Relaxed structures from a DFT study of antisite disorder in RuAl (Pm-3m); long-range order parameter 0.91, where 1 is ordered and 0 random, begun with parallel moments

They can include metastable forms, forms that only their symmetry keeps from distorting, and reference structures, such as a clean host or a free molecule. Many lattices were held, and may come from another functional. Learned potentials proposed many of the starting structures, and made any amorphous part.

A periodic cell (106 Al and 106 Ru atoms, net moment 6.9 μB), relaxed in PBEsol with the lattice free:
212
Lattice="0.0013 -11.9456 5.9667 3.001 -5.9668 -11.9207 14.9406 2.9769 2.9674" pbc="T T T"
Al 4.58 -7.386 -10.351
Ru 2.874 -8.963 -9.095
Ru 11.923 -6.014 -9.01
Ru 5.995 -8.958 -8.938
Ru 8.981 -5.952 -8.93
Ru 3.009 -5.943 -8.933
Ru 5.991 -5.934 -8.76
Al 4.505 -13.441 -7.455
Al 4.402 -7.571 -7.525
Al 7.559 -7.539 -7.504
Al 10.459 -7.455 -7.457
Al 10.459 -4.467 -7.456
Al 4.408 -4.366 -7.498
Al 7.56 -4.367 -7.487
Al 13.39 -4.439 -7.534
Al 16.449 -4.296 -7.478
Al 7.457 -10.452 -7.42
Al 4.488 -10.439 -7.447
Al 10.475 -10.443 -7.433
Ru 13.512 -7.412 -7.389
Ru 5.974 -14.928 -5.962
Ru 8.967 -11.95 -5.958
Ru 11.959 -11.942 -5.969
Ru 2.986 -8.973 -5.97
Ru 8.989 -8.971 -5.978
Ru 11.95 -8.97 -5.975
Ru 5.979 -8.866 -5.969
Ru 8.905 -5.965 -5.966
Ru 11.995 -5.992 -6.003
Ru 11.963 -3.011 -5.965
Ru 2.984 -2.942 -5.964
Ru 3.006 -14.952 -5.943
Ru 3.031 -11.977 -5.923
Ru 5.984 -11.941 -5.949
Ru 14.924 -8.958 -5.941
Ru 17.914 -8.943 -5.944
Al 5.968 -5.978 -5.95
Ru 3.124 -5.942 -5.943
Al 14.984 -5.924 -5.915
Ru 5.978 -3.06 -5.94
Ru 14.92 -3.068 -5.942
Ru 8.982 -2.967 -5.94
Al 10.448 -16.395 -4.464
Al 4.51 -13.451 -4.465
Al 7.481 -13.457 -4.496
Al 10.47 -13.435 -4.502
Al 13.449 -13.444 -4.497
Al 10.45 -10.474 -4.459
Al 13.413 -10.46 -4.475
Al 16.473 -10.475 -4.455
Al 4.496 -10.435 -4.461
Al 7.479 -10.435 -4.481
Al 10.458 -7.485 -4.485
Al 1.491 -4.454 -4.478
Al 10.454 -4.467 -4.469
Al 10.482 -1.487 -4.475
Al 13.441 -1.498 -4.472
Al 16.454 -1.497 -4.465
Al 4.514 -16.417 -4.434
Al 7.468 -16.403 -4.437
Al 4.411 -7.589 -4.405
Al 7.565 -7.563 -4.418
Al 16.515 -7.554 -4.405
Al 13.369 -7.544 -4.43
Al 4.417 -4.356 -4.394
Al 7.552 -4.386 -4.418
Al 13.361 -4.437 -4.413
Al 16.544 -4.39 -4.401
Ru 5.996 -5.953 -3.157
Ru 2.979 -6.016 -3.05
Ru 14.951 -5.986 -3.145
Ru 2.972 -14.887 -2.983
Ru 5.981 -14.907 -2.957
Ru 8.99 -14.89 -2.991
Ru 11.946 -14.921 -2.997
Ru 14.939 -14.923 -2.994
Ru 2.995 -11.957 -2.988
Ru 6.018 -11.973 -3.007
Ru 8.964 -11.96 -2.979
Ru 11.953 -11.973 -2.985
Ru 14.939 -11.962 -3
Ru 5.996 -8.962 -2.972
Ru 11.926 -8.987 -2.953
Ru 14.939 -8.991 -3.007
Ru 8.988 -5.993 -3.018
Ru 11.951 -5.984 -3.015
Ru 2.964 -2.957 -2.964
Ru 11.95 -2.961 -2.963
Ru 14.937 -2.981 -3.004
Ru 8.995 -8.992 -2.932
Ru 9.009 -2.955 -2.94
Ru 2.97 -8.988 -2.848
Ru 5.988 -2.979 -2.831
Al 1.401 -10.546 -1.567
Al 4.577 -10.535 -1.559
Al 1.406 -7.391 -1.583
Al 4.586 -7.369 -1.592
Al 1.592 -4.567 -1.558
Al 4.384 -4.579 -1.589
Al 7.553 -4.557 -1.596
Al 4.404 -1.404 -1.55
Al 13.455 -13.453 -1.481
Al 7.483 -13.439 -1.452
Al 10.468 -13.427 -1.463
Ru 16.436 -13.412 -1.488
Al 7.454 -10.472 -1.491
Al 10.463 -10.492 -1.466
Al 13.451 -10.495 -1.527
Al 16.426 -10.468 -1.519
Al 10.463 -7.451 -1.484
Al 13.462 -7.455 -1.534
Al 16.43 -7.469 -1.515
Al 7.463 -7.436 -1.506
Al 10.476 -4.52 -1.524
Al 13.47 -4.495 -1.543
Al 16.42 -4.509 -1.538
Al 13.451 -1.472 -1.486
Al 1.596 -1.414 -1.541
Al 7.565 -1.427 -1.51
Ru 10.483 -1.449 -1.476
Al 4.502 -13.404 -1.449
Ru 14.904 -9.004 -0.058
Al 5.922 -3.061 -0.06
Ru 14.91 -2.978 -0.053
Ru 14.954 -11.96 0.005
Ru 5.992 -11.95 0.018
Ru 8.965 -11.922 0.033
Ru 11.983 -11.938 0.018
Ru 2.989 -11.83 0.014
Ru 11.968 -8.957 -0.023
Al 2.998 -8.937 -0.027
Ru 5.904 -8.931 -0.018
Ru 8.957 -8.942 -0.008
Ru 3 -6.102 -0.003
Ru 8.968 -5.957 0.005
Ru 11.973 -5.976 -0.007
Ru 14.935 -5.991 -0.041
Ru 5.984 -5.827 -0.022
Ru 3.024 -3.002 0.008
Ru 8.945 -3 0.019
Ru 11.92 -3.032 -0.031
Ru 0.052 -0.039 -0.014
Ru 3.009 0.016 0.023
Ru 5.981 -0.04 0.017
Ru 8.989 0.022 0.018
Ru 11.959 0.007 0.036
Ru 14.938 -0.008 0.139
Ru 7.377 -1.572 1.394
Al 13.373 -1.595 1.42
Al 13.394 1.59 1.441
Al 7.466 -13.451 1.511
Al 1.477 -13.435 1.5
Al 4.5 -13.43 1.506
Al 7.444 -10.418 1.472
Al 10.48 -10.428 1.475
Al 13.455 -10.427 1.489
Al 16.432 -10.426 1.5
Ru 10.482 -7.485 1.482
Al 13.465 -7.462 1.478
Al 7.459 -7.446 1.475
Al 10.469 -4.516 1.497
Al 13.495 -4.501 1.475
Al 10.473 -1.507 1.496
Al 10.45 1.506 1.48
Al 1.404 -10.5 1.553
Al 4.594 -10.499 1.551
Al 1.409 -7.39 1.562
Al 4.594 -7.379 1.558
Al 1.58 -4.555 1.561
Al 4.398 -4.566 1.567
Al 7.546 -4.539 1.56
Al 4.413 -1.418 1.574
Ru 2.998 -11.897 2.934
Ru 3.003 -8.948 2.865
Ru 6.003 -2.998 2.909
Ru 6.016 -11.957 3.025
Ru 8.984 -11.907 2.961
Ru 11.968 -11.93 2.992
Ru 14.933 -11.94 2.961
Ru 8.967 -8.959 2.971
Ru 11.972 -8.964 2.982
Ru 14.925 -8.963 2.983
Ru 6.002 -8.943 2.989
Ru 2.992 -6.018 3.03
Ru 8.992 -5.989 2.997
Ru 11.983 -5.976 2.978
Ru 15.036 -5.967 2.965
Ru 6.01 -5.932 3.019
Ru 9.006 -2.961 3.017
Ru 11.946 -3.033 2.957
Ru 14.97 -2.898 2.952
Ru 12.029 0.004 3.024
Al 14.944 -0.021 2.963
Al 4.465 -10.427 4.447
Al 7.465 -10.456 4.481
Al 13.486 -10.479 4.507
Al 1.525 -10.439 4.455
Al 10.479 -10.447 4.463
Al 4.49 -7.483 4.479
Al 7.469 -7.469 4.483
Al 10.469 -7.461 4.465
Al 13.468 -7.454 4.471
Al 10.471 -4.501 4.476
Al 13.486 -4.485 4.468
Al 13.389 -1.666 4.456
Ru 8.962 -8.979 5.934
Ru 11.945 -8.947 5.928
Ru 5.967 -8.985 5.956
Ru 14.936 -8.977 5.986
Ru 11.956 -5.958 5.96
Ru 14.943 -5.979 5.971
Al 13.444 -7.476 7.443

A periodic cell (106 Al and 106 Ru atoms, net moment 5.6 μB), relaxed in PBEsol with the lattice free:
212
Lattice="-2.99 5.9752 -11.9283 2.9848 -11.9382 -5.9569 -14.9535 -2.9914 -0.0011" pbc="T T T"
Al -4.572 -4.551 -16.476
Al -1.416 -4.526 -16.479
Al -13.448 -7.439 -16.389
Al -10.521 -7.42 -16.441
Al -7.487 -7.446 -16.414
Al -4.445 -7.411 -16.415
Al -7.498 -4.455 -16.401
Ru -11.926 -8.973 -14.916
Ru -9.033 -8.896 -14.908
Ru -15.051 -5.952 -14.907
Ru -8.986 -6.011 -14.906
Ru -6.015 -5.973 -14.92
Ru -11.976 -5.938 -14.915
Ru 0.031 -5.944 -14.934
Ru -2.984 -5.833 -14.909
Ru -14.952 -2.984 -14.884
Ru -11.982 -3.018 -14.861
Ru -8.988 -2.999 -14.887
Ru -5.859 -3.005 -14.88
Al -3.004 -2.99 -14.899
Al -4.505 -7.357 -13.473
Al -1.436 -7.367 -13.487
Al -10.473 -10.453 -13.404
Al -13.455 -10.446 -13.427
Al -13.454 -7.462 -13.43
Al -7.457 -7.474 -13.408
Al -10.533 -7.448 -13.399
Al -13.483 -4.478 -13.381
Al -10.46 -4.496 -13.406
Al -7.481 -4.478 -13.424
Al -16.462 -1.499 -13.416
Ru -13.466 -1.495 -13.424
Al -10.477 -1.467 -13.423
Al -7.471 -1.493 -13.44
Al -4.548 -1.379 -13.357
Al -7.487 1.504 -13.427
Al -4.475 1.482 -13.424
Al -4.569 -4.597 -13.337
Al -1.415 -4.568 -13.34
Al -1.438 -1.412 -13.338
Ru -3.032 -3.025 -12.078
Ru -8.962 -8.951 -11.969
Ru -5.91 -8.944 -11.966
Ru -11.969 -8.969 -11.908
Al -2.979 -8.959 -11.9
Ru -0.067 -8.958 -11.928
Ru -2.995 -6.069 -11.909
Ru -14.971 -5.992 -11.946
Ru -11.953 -5.975 -11.938
Ru -8.944 -6.018 -11.948
Ru -6.016 -5.992 -11.868
Ru 0.037 -6 -11.895
Ru -8.971 -2.987 -11.936
Ru -5.978 -3.002 -11.949
Ru -14.974 0.029 -11.945
Ru -8.96 0.048 -11.925
Ru -6.019 0.033 -11.914
Ru -2.994 0.01 -11.919
Ru -11.934 0.052 -11.924
Ru -14.968 2.979 -11.934
Ru -11.949 2.981 -11.885
Ru -8.982 2.974 -11.871
Ru -5.982 2.994 -11.933
Ru -3.022 3.027 -11.947
Ru -14.968 -2.97 -11.781
Ru -11.954 -2.987 -11.835
Al -1.616 -1.617 -10.552
Al -13.469 -1.401 -10.572
Al -10.406 -1.403 -10.562
Al -7.467 -10.425 -10.451
Al -13.458 -4.585 -10.53
Al -10.36 -4.571 -10.513
Al -7.454 -1.533 -10.481
Al -4.503 -1.498 -10.473
Al -13.446 1.496 -10.46
Al -1.598 1.604 -10.503
Al -4.573 -10.513 -10.36
Al -13.468 -10.435 -10.387
Al -10.463 -10.419 -10.421
Al -7.477 -7.482 -10.413
Al -13.458 -7.426 -10.414
Al -10.495 -7.448 -10.424
Ru -7.487 -4.453 -10.415
Al -4.493 -4.487 -10.428
Al -1.496 -4.474 -10.435
Al -16.458 1.501 -10.426
Al -7.456 1.518 -10.423
Al -4.498 1.501 -10.426
Al -4.514 4.516 -10.439
Al -4.559 -7.382 -10.33
Al -1.422 -7.362 -10.33
Ru -10.472 1.507 -10.231
Ru -2.969 -8.981 -9.076
Ru -11.955 -11.947 -8.958
Ru -8.97 -11.933 -8.95
Ru -9.003 -8.965 -8.968
Al -15.118 -3.017 -8.972
Ru -5.989 -2.978 -8.951
Ru -3.001 -2.955 -8.976
Ru -14.932 -0.071 -8.954
Ru -8.938 -0.068 -8.967
Ru -5.999 -0.027 -8.952
Ru -2.907 -0.018 -8.964
Ru -8.916 3.039 -8.951
Ru -6.018 -11.971 -8.92
Ru -5.983 -8.951 -8.948
Ru -11.974 -8.936 -8.93
Ru -0.005 -8.949 -8.939
Ru -8.966 -5.978 -8.938
Ru -2.989 -5.957 -8.934
Ru 0.025 -5.918 -8.898
Ru -14.975 -5.838 -8.935
Ru -11.948 -5.839 -8.927
Al -11.82 -2.974 -8.933
Ru -9.111 -2.918 -8.946
Ru -12.006 -0.148 -8.936
Ru -3.007 3.007 -8.945
Ru -6.005 -5.958 -8.799
Ru -5.982 3.005 -8.848
Ru -10.476 1.503 -7.648
Al -10.462 -13.438 -7.474
Al -10.482 -10.439 -7.463
Al -4.5 -10.431 -7.46
Al -1.502 -10.438 -7.462
Al -7.555 -7.56 -7.509
Al -4.387 -7.565 -7.53
Al -13.45 -7.414 -7.455
Al -7.582 -4.377 -7.527
Al -4.418 -4.389 -7.536
Al -7.528 1.425 -7.513
Al -4.415 1.408 -7.538
Al -7.478 -10.427 -7.446
Al 1.496 -10.429 -7.45
Al -10.465 -7.458 -7.442
Al -1.504 -7.461 -7.446
Al 1.491 -7.469 -7.444
Al -1.513 -4.457 -7.447
Al -1.588 -1.58 -7.356
Al -7.434 -1.507 -7.39
Al -4.489 -1.477 -7.424
Ru -1.506 1.544 -7.426
Al -13.471 -4.585 -7.331
Al -10.362 -4.582 -7.339
Al -13.505 -1.423 -7.315
Al -10.409 -1.388 -7.322
Ru -11.965 -2.996 -6.066
Ru -3.03 -11.959 -5.983
Ru -11.953 -11.944 -5.975
Ru -8.994 -11.921 -5.973
Ru -5.985 -11.946 -5.979
Ru -0.001 -11.923 -5.974
Ru -2.986 -8.967 -5.964
Ru -11.954 -8.931 -5.974
Ru -5.975 -8.859 -5.958
Al -5.976 -5.962 -5.98
Ru -3.128 -5.956 -5.974
Ru 0 -5.959 -5.976
Ru -5.977 -3.095 -5.968
Ru -14.979 -2.994 -6.022
Ru -2.991 -0.001 -5.954
Ru -11.964 0.052 -5.97
Ru -8.961 0.05 -5.968
Ru -5.974 0.103 -5.953
Ru -8.985 -8.972 -5.943
Ru -0.011 -8.957 -5.875
Ru -11.941 -5.991 -5.915
Ru -8.835 -5.998 -5.921
Ru -8.978 -2.968 -5.949
Ru -3.019 -3.007 -5.921
Ru -0.014 -3.006 -5.919
Ru -14.971 0.027 -5.925
Al -1.58 -7.377 -4.557
Al 1.553 -7.405 -4.564
Al -10.495 -10.455 -4.464
Al -7.449 -10.459 -4.489
Al -13.466 -7.484 -4.456
Al -10.445 -7.476 -4.454
Al -13.459 -4.469 -4.486
Al -10.451 -4.478 -4.481
Al -1.505 -4.506 -4.458
Al -13.445 -1.519 -4.478
Al -10.484 -1.485 -4.492
Al -7.457 -1.5 -4.476
Al -4.517 -1.504 -4.463
Al -1.497 -1.503 -4.47
Al -1.504 1.496 -4.467
Al -7.536 -7.562 -4.38
Al -4.411 -7.557 -4.381
Al -7.537 -4.379 -4.399
Al -4.433 -4.412 -4.372
Al -4.4 1.406 -4.403
Ru -5.996 -5.977 -3.067
Ru 0.016 -6.074 -2.993
Ru -11.958 -5.977 -2.977
Ru -8.979 -5.972 -2.965
Ru -2.998 -5.97 -2.978
Ru -14.953 -2.984 -3.008
Ru -11.952 -3 -2.999
Ru -9.007 -2.96 -2.952
Ru -5.982 -2.976 -2.963
Ru 0.006 -2.987 -2.983
Ru -5.994 -0.003 -2.974
Ru -2.969 -0.024 -2.965
Ru -2.965 -2.963 -2.947
Al -13.46 -4.478 -1.526
Al -10.466 -4.468 -1.482
Al -7.465 -4.463 -1.494
Al -10.503 -1.493 -1.472
Al -7.482 -1.519 -1.486
Al -4.49 -1.485 -1.487
Al -1.481 -1.477 -1.491
Ru -14.919 -2.998 -0.03

A periodic cell (106 Al and 106 Ru atoms, net moment 4.2 μB), relaxed in PBEsol with the lattice free:
212
Lattice="0.0082 -5.9722 11.9331 -8.9663 8.9729 5.9678 -11.9348 -8.9504 -2.9874" pbc="T T T"
Al -10.454 -7.468 -1.516
Al -13.357 -7.422 -1.545
Ru -11.964 -8.944 0
Ru -14.947 -6.011 -0.034
Ru -11.915 -5.965 -0.014
Ru -8.943 -6.005 -0.041
Ru -8.957 -2.979 0.013
Ru -5.961 -2.965 0.051
Al -10.376 -4.553 1.429
Al -13.508 -4.534 1.381
Al -13.533 -1.399 1.382
Al -10.378 -1.362 1.435
Al -10.466 -7.48 1.487
Al -13.416 -7.408 1.499
Al -16.417 -4.453 1.49
Al -7.502 -4.513 1.456
Al -4.48 -4.481 1.481
Al -7.5 -1.48 1.48
Al -1.453 -1.488 1.472
Al -4.502 1.52 1.452
Ru -4.479 -1.482 1.696
Ru -11.968 -5.903 2.948
Al -11.961 -2.959 2.943
Ru -11.939 -11.935 3.028
Ru -9.01 -9.019 3.003
Ru -11.939 -8.935 2.977
Ru -8.965 -6.009 2.954
Ru -5.95 -5.976 3.014
Ru -14.903 -5.925 2.974
Ru -17.905 -2.958 2.976
Ru -14.804 -2.962 2.976
Ru -6.061 -3.008 2.968
Ru -2.913 -3.013 2.953
Ru -17.89 -0.012 3.009
Ru -14.921 0.021 2.978
Ru -11.991 -0.03 2.951
Ru -8.918 0.037 2.988
Ru -6.015 0.074 2.964
Ru -2.94 0.063 2.976
Ru -8.977 3.003 2.991
Ru -5.984 2.971 2.994
Ru -9.106 -2.957 3.08
Al -7.517 -4.522 4.313
Ru -4.47 -1.478 4.268
Al -13.474 -10.368 4.371
Al -7.519 -7.523 4.389
Al -4.44 -4.4 4.394
Al -7.404 -1.43 4.446
Ru -10.475 -10.515 4.506
Al -10.449 -7.462 4.478
Al -13.421 -7.441 4.461
Al -10.439 -4.68 4.466
Al -13.453 -4.517 4.541
Al -16.4 -4.441 4.464
Al -19.411 -1.487 4.492
Al -16.397 -1.503 4.489
Al -1.478 -1.476 4.48
Al -10.452 -1.269 4.463
Al -16.41 1.51 4.457
Al -13.438 1.504 4.481
Al -10.471 1.508 4.461
Al -7.479 1.536 4.522
Al -4.497 1.525 4.501
Al -13.45 4.509 4.503
Al -10.448 4.49 4.476
Al -7.461 4.497 4.47
Al -13.487 -1.407 4.563
Ru -11.769 -2.982 5.837
Ru -14.968 -8.938 5.947
Ru -6.086 -3.114 5.932
Ru -2.978 -2.993 5.891
Ru -3.005 0.009 5.905
Ru -8.981 3.008 5.939
Al -11.982 -11.941 6.009
Ru -11.936 -9.001 5.953
Ru -8.94 -8.905 5.985
Ru -14.924 -5.973 5.972
Ru -11.933 -5.994 5.969
Al -5.941 -5.976 5.986
Ru -8.802 -5.888 6.006
Ru -17.915 -2.989 5.965
Ru -14.89 -2.984 5.964
Al -9.005 -3.003 5.964
Ru -17.921 0.025 5.965
Ru -14.948 0.042 5.985
Ru -11.935 0.029 5.974
Ru -8.922 -0.03 5.997
Ru -5.948 -0.016 6.002
Ru -14.923 2.993 5.973
Ru -11.953 3.007 5.957
Ru -5.977 3.012 5.987
Ru -11.954 6.006 6.013
Ru -8.958 5.987 5.954
Ru -8.953 8.956 5.956
Al -4.41 -1.567 7.338
Al -1.575 -4.561 7.392
Al -16.405 -4.477 7.426
Al -13.403 -4.457 7.44
Al -19.426 -1.49 7.432
Al -16.422 -1.481 7.444
Al -13.426 -1.485 7.445
Al -7.441 -1.493 7.447
Al -7.518 1.576 7.401
Al -4.412 1.564 7.381
Al -10.421 4.46 7.42
Al -7.48 4.51 7.449
Al -13.477 -10.341 7.54
Al -10.374 -10.343 7.501
Ru -16.423 -7.465 7.48
Al -13.445 -7.462 7.462
Al -4.369 -7.539 7.535
Al -10.45 -7.432 7.47
Al -10.523 -4.562 7.538
Al -4.393 -4.374 7.546
Al -10.497 -1.394 7.514
Al -16.426 1.5 7.462
Al -13.415 1.489 7.475
Al -10.442 1.51 7.474
Al -7.503 -7.501 7.577
Al -7.435 -4.459 7.669
Ru -11.895 -11.927 8.812
Ru -8.939 -11.931 8.926
Ru -14.94 -5.972 8.94
Ru -5.914 -5.977 8.921
Ru -17.912 -5.944 8.942
Ru -17.903 -2.98 8.932
Ru -14.935 -2.988 8.942
Ru -11.94 -2.956 8.924
Ru -8.979 -2.946 8.882
Ru -5.928 -2.855 8.945
Ru -2.832 -2.942 8.943
Ru -14.94 0.004 8.943
Ru -5.961 2.935 8.948
Ru -11.945 3.026 8.94
Ru -8.94 2.998 8.945
Ru -14.926 -8.934 8.996
Ru -11.932 -8.934 8.956
Ru -8.949 -8.945 9.008
Ru -5.947 -8.941 8.977
Ru -12 -5.977 8.977
Ru -8.953 -5.966 8.969
Ru -2.984 -5.969 8.975
Ru -11.932 0.013 8.955
Ru -8.851 0.017 8.959
Al -5.941 0.012 8.965
Ru -9.001 5.972 8.965
Ru -7.438 -10.47 10.443
Al -10.456 -10.446 10.447
Al -16.446 -7.446 10.444
Al -19.351 -4.479 10.411
Al -10.469 -4.461 10.417
Al -16.432 -4.433 10.432
Al -7.444 -4.437 10.426
Al -16.419 -1.459 10.449
Al -10.444 -1.459 10.439
Al -13.38 1.433 10.359
Al -10.447 1.52 10.443
Al -7.473 4.493 10.43
Al -13.378 -10.454 10.459
Al -13.417 -7.468 10.478
Al -4.456 -7.466 10.48
Al -10.456 -7.444 10.463
Al -7.435 -7.448 10.467
Al -1.55 -4.558 10.514
Al -4.453 -4.457 10.454
Al -13.417 -4.416 10.452
Al -13.448 -1.474 10.45
Al -7.541 -1.549 10.508
Al -4.375 -1.541 10.514
Al -7.526 1.573 10.509
Al -10.444 4.425 10.458
Ru -14.933 -8.954 11.906
Ru -17.897 -5.933 11.926
Ru -14.955 -5.916 11.879
Ru -11.937 -5.942 11.932
Ru -8.926 -5.924 11.906
Ru -14.954 -2.95 11.95
Ru -11.931 -2.953 11.94
Ru -9.001 -2.987 11.941
Ru -5.97 -2.956 11.916
Ru -11.932 0.018 11.931
Ru -5.982 0.009 11.886
Ru -12.085 2.998 11.922
Ru -5.951 -5.975 11.969
Ru -3.001 -5.998 12.004
Ru -2.942 -2.992 11.955
Ru -17.951 -2.938 11.952
Ru -8.948 0.024 11.954
Ru -14.941 0.141 11.954
Ru -8.962 3.028 11.964
Ru -11.908 -8.937 12.059
Al -16.397 -7.456 13.419
Al -16.406 -4.476 13.442
Al -13.434 -4.456 13.385
Al -10.457 -4.471 13.441
Al -7.483 -4.418 13.38
Al -13.438 -1.454 13.41
Al -10.447 -1.471 13.436
Al -7.481 -1.5 13.441
Al -4.495 -1.504 13.434
Al -16.408 -1.435 13.438
Al -10.463 1.521 13.431
Al -19.328 -4.549 13.473
Al -7.469 1.512 13.45
Ru -14.908 -2.958 14.913
Ru -11.966 -2.96 14.912
Ru -8.963 0.024 14.922
Ru -5.977 0.004 14.906
Ru -8.959 3.087 14.914
Ru -11.921 -0.013 14.96
Al -10.451 1.518 16.415
Al -7.453 1.509 16.393
